DFT results

r²SCAN gives the (10-11) facet of hexagonal ZrTi6Sb6 (P6/mmm) (8.6 Å thick film) a surface energy σ of 1.14 J m⁻².
r²SCAN predicts that the (11-20) facet of rhombohedral Ba2Pt2Al (R-3m) (4.4 Å thick film) has a surface energy σ of 0.64 J m⁻².
MACE-MPA-0 (machine-learned potential) predicts that the (110) facet of tetragonal NiAu4Ag (P4/mmm) (8.1 Å thick film) has a surface energy σ of 0.98 J m⁻².
PBEsol gives the (010) facet of orthorhombic MnSbSe2Br (Pnma) (7.9 Å thick film) (remark: not the ground state) a surface energy σ of 0.34 J m⁻².
PBEsol predicts that the (110) facet of elpasolite Rb2NaCrF6 (5.9 Å thick film) has a surface energy σ of 0.45 J m⁻².
r²SCAN+SOC predicts that the (110) facet of cubic HfZrRuCo (F-43m) (4.5 Å thick film) has a surface energy σ of 2.05 J m⁻².
rev-vdW-DF2 gives the (101) facet of tetragonal TaPd5Al4 (P4/mmm) (11.6 Å thick film) (remark: doubtful: it includes the strain energy of another functional's geometry) a surface energy σ of 2.03 J m⁻².
BLYP gives the (100) facet of tetragonal ordered PbSe0.5Te0.5 (I41/amd) (9.4 Å thick film) (remark: doubtful: it includes the strain energy of another functional's geometry) a surface energy σ of 0.06 J m⁻².
r²SCAN gives the (010) facet of monoclinic Sr3In4Al2 (C2/m) (7.3 Å thick film) a surface energy σ of 0.79 J m⁻².
r²SCAN+D3(BJ)-ATM predicts that the (100) facet of tetragonal Nb4W5 (I4/mmm) (4.8 Å thick film) has a surface energy σ of 4.11 J m⁻².
r²SCAN predicts that the (10-10) facet of hexagonal TaMnGe (P-62m) (22.2 Å thick film) (remark: doubtful) has a surface energy σ of 2.25 J m⁻².
MS-PBEl predicts that the (11-20) facet of trigonal SrMgZn2Si2 (P-3m1) (4.2 Å thick film) (remark: doubtful: it includes the strain energy of another functional's geometry) has a surface energy σ of 0.73 J m⁻².
PBEsol gives the (100) facet of tetragonal ZrTi2In5 (I4/mmm) (10.6 Å thick film) a surface energy σ of 1.32 J m⁻².
r²SCAN+D3(BJ)-ATM gives the (110) facet of tetragonal ordered Ta0.375Nb0.625 (P4/mmm) (4.6 Å thick film) (remark: doubtful: it includes the strain energy of another functional's geometry) a surface energy σ of 2.57 J m⁻².
SevenNet-0+D3(BJ) (machine-learned potential) predicts that the (010) facet of monoclinic Rb2HOCl (P21/m) (8.8 Å thick film) has a surface energy σ of 0.33 J m⁻².
In experiments on V (bcc, Im-3m), the mean surface energy is 2.5 J/m². LDA predicts that the (10-11) facet of cubic vanadium (Im-3m) (10.2 Å thick film) (remark: doubtful: it includes the strain energy of another functional's geometry) has a surface energy σ of 2.74 J m⁻².